Simulation summary

Formula	Case	Theory	Remark	Distance from Tl to its nearest atom [Å]
excess Tl atom in non-crystalline InGaZnO4	charge state +3, averaged over the lowest-energy site in each cell	r2SCAN meta-GGA	this method missed its lab check; a learned potential made the glass	2.14